formula & method & remark & result \\
\hline
single Bi adatom at an A step (with a square microfacet) of Ni(111) & RPBE & the same calculation in r2SCAN+rVV10 missed its lab check on barriers & terrace hopping barrier, upper terrace 0.074 eV; migration barrier along the step bottom, by hopping 0.271 eV; E_hop for descent over the step (from the upper edge) 0.496 eV; EES (hopping), descent saddle relative to terrace saddle 0.460 eV; step-down diffusion barrier via atomic exchange, relative to the upper-edge site 0.440 eV; ΔEES for the exchange mechanism, ETS(descent) − ETS(terrace) 0.405 eV \\
a single Fe adatom at a B step (with a triangular microfacet) of Au(111) & PBEsol & the same calculation in r2SCAN+rVV10 missed its lab check on barriers & terrace hopping barrier, upper terrace 0.078 eV; migration barrier along the step bottom, by hopping 0.418 eV; E_hop for descent over the step (from the upper edge) 0.579 eV; EES (hopping), descent saddle relative to terrace saddle 0.423 eV; step-down diffusion barrier via atomic exchange, relative to the upper-edge site 0.073 eV; ΔEES for the exchange mechanism, ETS(descent) − ETS(terrace) -0.083 eV \\
a single Sn adatom at a close-packed step of Mo(110) & r²SCAN+rVV10 & this method missed its lab check on barriers; the slab's magnetism may be an artefact & terrace hopping barrier, upper terrace 0.464 eV; migration barrier along the step bottom, by hopping 0.413 eV; E_hop for descent over the step (from the upper edge) 0.865 eV; EES (hopping), descent saddle relative to terrace saddle 0.655 eV; step-down diffusion barrier via atomic exchange, relative to the upper-edge site 1.043 eV; ΔEES for the exchange mechanism, ETS(descent) − ETS(terrace) 0.833 eV \\
a single Ru adatom at an A step (with a square microfacet), with Mn in every third site of its edge, of Ru(0001) & RPBE & the same calculation in r2SCAN+rVV10 missed its lab check on barriers; the added element's arrangement is assumed & terrace hopping barrier, upper terrace 0.726 eV; migration barrier along the step bottom, by hopping 1.304 eV; E_hop for descent over the step (from the upper edge) 0.883 eV; EES (hopping), descent saddle relative to terrace saddle 0.390 eV; step-down diffusion barrier via atomic exchange, relative to the upper-edge site 0.478 eV; ΔEES for the exchange mechanism, ETS(descent) − ETS(terrace) -0.015 eV \\
isolated Mg atom adsorbed at the B-type ledge of Ir(111) (triangular microfacet geometry) & PBEsol & the same calculation in r2SCAN+rVV10 missed its lab check on barriers & terrace hopping barrier, upper terrace 0.126 eV; migration barrier along the step bottom, by hopping 0.286 eV; E_hop for descent over the step (from the upper edge) 0.392 eV; EES (hopping), descent saddle relative to terrace saddle 0.315 eV \\
isolated W atom adsorbed at the B-type ledge of Al(111) (triangular microfacet geometry) & PBEsol & the same calculation in r2SCAN+rVV10 missed its lab check on barriers; the adatom is metastable, as it's lower once it enters or rearranges the surface; it may sink or react before it hops & terrace hopping barrier, upper terrace 0.277 eV; E_hop for descent over the step (from the upper edge) 0.905 eV; EES (hopping), descent saddle relative to terrace saddle 0.618 eV; step-down diffusion barrier via atomic exchange, relative to the upper-edge site 0.033 eV; ΔEES for the exchange mechanism, ETS(descent) − ETS(terrace) -0.253 eV \\